Computed values

orthorhombic C6H13ClN2 (space group No. 36) | r2SCAN+rVV10 shifted to the HSE06 gap | real part of the refractive index for E ∥ a at 589 nm: 1.65 | real part of the refractive index for E ∥ b at 589 nm: 1.67 | RI at 589 nm (along c): 1.66
hexagonal K3Li2Ba3Al4O2(BO3)6F (space group No. 190) | r2SCAN shifted to the HSE06 gap | real part of the refractive index at 589 nm with the electric field perpendicular to c: 1.60 | RI at 589 nm (along c): 1.56
hexagonal Ba5O(PO4)3 (space group No. 176) | r2SCAN shifted to the HSE06 gap | real part of the refractive index at 589 nm with the electric field perpendicular to c: 1.69 | RI at 589 nm (along c): 1.67
orthorhombic NbC2H6SeCl5 (space group No. 36) | r2SCAN+rVV10 shifted to the HSE06 gap | real part of the refractive index for E ∥ a at 589 nm: 2.17 | real part of the refractive index for E ∥ b at 589 nm: 2.08 | RI at 589 nm (along c): 2.13
monoclinic Ba2LaAg5Se6 (space group No. 12) | r2SCAN+rVV10 shifted to the HSE06 gap | n (λ = 589 nm, E at 34° to a): 2.91 | real part of the refractive index for E ∥ b at 589 nm: 2.95 | n (λ = 589 nm, E at 37° to c): 2.99
ScWO4 (space group Cmmm) | r2SCAN+U shifted to the HSE06 gap | real part of the refractive index for E ∥ a at 589 nm: 2.59 | real part of the refractive index for E ∥ b at 589 nm: 2.25 | RI at 589 nm (along c): 2.46
triclinic CuInIBr3 (space group No. 1) | r2SCAN+rVV10 shifted to the HSE06 gap | index of refraction at 38° to the b-axis for a wavelength of 589 nm: 2.10 | n (λ = 589 nm, E at 26° to c): 2.13 | index of refraction at 64° to the b-axis for a wavelength of 589 nm: 2.20
Na2Y2HfSe6 (space group C2/m) | r2SCAN+rVV10 shifted to the HSE06 gap | n(589 nm, E ⊥ ab): 2.49 | real part of the refractive index for E ∥ a at 589 nm: 2.77 | real part of the refractive index for E ∥ b at 589 nm: 2.79
orthorhombic CaBi2Ta2O9 | r2SCAN shifted to the HSE06 gap | real part of the refractive index for E ∥ a at 589 nm: 2.28 | real part of the refractive index for E ∥ b at 589 nm: 2.28 | RI at 589 nm (along c): 2.27
monoclinic KInSe2 (space group No. 15) | r2SCAN+rVV10 shifted to the HSE06 gap | n (λ = 589 nm, E at 4° to c): 2.33 | real part of the refractive index for E ∥ b at 589 nm: 2.40 | refractive index at 589 nm for light polarized almost perpendicular to the bc plane: 2.41
rhombohedral Pm2GeCl2 (space group No. 166) | r2SCAN+rVV10 shifted to the HSE06 gap | real part of the refractive index at 589 nm with the electric field perpendicular to c: 1.56 | RI at 589 nm (along c): 3.17
C2HCl5 (space group P21/c) | r2SCAN+rVV10 shifted to the HSE06 gap | n (λ = 589 nm, E at 28° to a): 1.65 | n (λ = 589 nm, E at 47° to c): 1.78 | real part of the refractive index for E ∥ b at 589 nm: 1.80
orthorhombic CeZr2MoO8 (space group No. 65) | r2SCAN+U shifted to the HSE06 gap | real part of the refractive index for E ∥ a at 589 nm: 2.43 | real part of the refractive index for E ∥ b at 589 nm: 2.41 | RI at 589 nm (along c): 2.30
orthorhombic Cs2Ag2TiSe4 (space group No. 21) | r2SCAN+rVV10 shifted to the HSE06 gap | real part of the refractive index for E ∥ a at 589 nm: 2.57 | real part of the refractive index for E ∥ b at 589 nm: 2.49 | RI at 589 nm (along c): 2.54
Zn2(O2)F4 (space group C2/m) | r2SCAN+rVV10 shifted to the HSE06 gap | n (λ = 589 nm, E at 10° to a): 1.36 | real part of the refractive index for E ∥ b at 589 nm: 1.40 | index of refraction at 589 nm almost perpendicular to the ab-plane: 1.48
hexagonal Cs2NaC6N9 (space group No. 176) | r2SCAN shifted to the HSE06 gap | real part of the refractive index at 589 nm with the electric field perpendicular to c: 1.53 | RI at 589 nm (along c): 2.04
MnInAlTe4 (space group I-4) | r2SCAN+rVV10 shifted to the HSE06 gap | real part of the refractive index at 589 nm with the electric field perpendicular to c: 3.11 | RI at 589 nm (along c): 3.09
tetragonal RbGdSe4 (space group No. 125) | r2SCAN+rVV10 shifted to the HSE06 gap | real part of the refractive index at 589 nm with the electric field perpendicular to c: 3.17 | RI at 589 nm (along c): 2.37
tetragonal NiAlIO6 (space group No. 102) | r2SCAN shifted to the HSE06 gap | real part of the refractive index at 589 nm with the electric field perpendicular to c: 2.04 | RI at 589 nm (along c): 2.12
monoclinic Rb2CaBe2Se4 (space group No. 12) | r2SCAN+rVV10 shifted to the HSE06 gap | index of refraction at 589 nm almost perpendicular to the ab-plane: 2.19 | n (λ = 589 nm, E at 6° to a): 2.23 | real part of the refractive index for E ∥ b at 589 nm: 2.23
orthorhombic KMgAsO4·6H2O (space group No. 31) | r2SCAN+rVV10 shifted to the HSE06 gap | real part of the refractive index for E ∥ a at 589 nm: 1.53 | real part of the refractive index for E ∥ b at 589 nm: 1.52 | RI at 589 nm (along c): 1.51
TlCr2V3S8 (space group Cm) | r2SCAN shifted to the HSE06 gap | real part of the refractive index for E ∥ b at 589 nm: 2.97 | n(589 nm, E ⊥ ab): 3.54 | real part of the refractive index for E ∥ a at 589 nm: 4.23
TlSr2YCu2O7 (space group Pmm2) | r2SCAN shifted to the HSE06 gap | real part of the refractive index for E ∥ a at 589 nm: 2.60 | real part of the refractive index for E ∥ b at 589 nm: 2.38 | RI at 589 nm (along c): 2.60
Mg2PbBi2 (space group P-3m1) | r2SCAN+rVV10 shifted to the HSE06 gap | real part of the refractive index at 589 nm with the electric field perpendicular to c: 5.84 | RI at 589 nm (along c): 7.78
monoclinic K2PbRh2O6 (space group No. 12) | r2SCAN shifted to the HSE06 gap | n(589 nm, E ⊥ ab): 2.04 | real part of the refractive index for E ∥ a at 589 nm: 2.91 | real part of the refractive index for E ∥ b at 589 nm: 2.94
RhSnS (space group P21/c) | r2SCAN shifted to the HSE06 gap | n (λ = 589 nm, E at 49° to c): 3.67 | n (λ = 589 nm, E at 27° to a): 4.80 | real part of the refractive index for E ∥ b at 589 nm: 4.93
Cs2ZrP2 (space group Ibam) | r2SCAN+rVV10 shifted to the HSE06 gap | real part of the refractive index for E ∥ a at 589 nm: 3.14 | real part of the refractive index for E ∥ b at 589 nm: 2.64 | RI at 589 nm (along c): 1.95
MgCrP4O12 (space group C2/c) | r2SCAN+U shifted to the HSE06 gap | n (λ = 589 nm, E at 42° to a): 1.58 | real part of the refractive index for E ∥ b at 589 nm: 1.59 | n (λ = 589 nm, E at 12° to c): 1.61
trigonal RbScSnI6 (space group No. 149) | r2SCAN+rVV10 shifted to the HSE06 gap | real part of the refractive index at 589 nm with the electric field perpendicular to c: 2.39 | RI at 589 nm (along c): 2.17
CaVP2O7 (space group P-1) | r2SCAN+U shifted to the HSE06 gap | n (λ = 589 nm, E at 15° to c): 1.70 | refractive index at 589 nm for light polarized almost perpendicular to the bc plane: 1.71 | index of refraction at 10° to the b-axis for a wavelength of 589 nm: 1.72
monoclinic Tl2WBr4Cl2 (space group No. 12) | r2SCAN+U+rVV10 shifted to the HSE06 gap | real part of the refractive index for E ∥ b at 589 nm: 2.35 | n (λ = 589 nm, E at 65° to a): 2.63 | n (λ = 589 nm, E at 18° to c): 2.83
Cs3VO3S (space group P21/m) | r2SCAN+rVV10 shifted to the HSE06 gap | real part of the refractive index for E ∥ b at 589 nm: 1.90 | n (λ = 589 nm, E at 50° to a): 1.90 | n (λ = 589 nm, E at 40° to c): 1.98